orthorhombic Ba₂NiSn₃ [Pmmn, orthorhombic] by PBE -> average volume per atom 31.1 Å³ per atom
Si, doped with 10^20.7 cm⁻³ B, grown at 875 °C by VASP (PBEsol) -> log₁₀ of the hole density in cm⁻³ 20.70, acceptor ionization energy 0.0263 eV, solute supersaturation Δμ 0.434 eV
cubic dilithium peroxide [Fm3̄m, cubic] by PBE -> heat of formation -1.02 eV atom⁻¹; vs measured: Li2O2 (hexagonal, P63/mmc): formation enthalpy = -632.62 kJ/mol (298 K)
GeHMe2(N1CCCC1), 210 °C by B3LYP-D3(BJ) energies with OrbMol vibrations in transition-state theory -> log10 of the selectivity ratio in favor of oxide 8.56
MgO [Fm-3m] by DD-r²SCANH -> theoretical energy gap 8.70 eV; vs measured: band gap = 7.8 eV (rock-salt, approximate)
Ti2CuCd [P4mm] by PBEsol -> total magnetic moment per atom 0.00 μB per atom
trigonal plumbous chloride [P3̄m1, trigonal] by HSE06+D3 -> total magnetic moment per atom 0.00 μB per atom
NbC on nitride planes Al·Al·Al·Al·Al·Al·Al·Al·Al·Al·Ga·Ga on GaN at +0% strain, In in channel plane 6 by our DFT code (PBE) (remark: planes in order from the GaN) -> 2DEG sheet density 15.0 10¹²/cm², average barrier height 2.02 eV, smallest buckling of any nitride plane 0.58 angstrom, two-dimensional electron gas (2DEG) depth 12.1 angstrom, subband level spacing ΔE_sub 0.737 eV
NdZnGa [P63mc] by PBEsol -> theoretical density 7.36 g/cm3, density of states at the Fermi level 0.14 per eV per atom
orthorhombic HfBH [Cmcm, orthorhombic] by r²SCAN -> elongation of the Wulff shape 1.03, equilibrium crystal shape (ECS) flatness 1.39, area fraction of the dominant facet family in the Wulff shape 21 %, mean specific surface energy of the Wulff polyhedron 2.32 J/m2, nanoparticle formation energy (size 5 nm) -0.608 eV atom⁻¹, degree of sphericity of the equilibrium crystal habit 0.93
AuInGa [F-43m] by r²SCAN+rVV10 -> total magnetic moment per atom 0.00 μB per atom
monoclinic SrSeCl [P2₁/c, monoclinic] by vdW-DF-cx -> heat of formation -1.97 eV atom⁻¹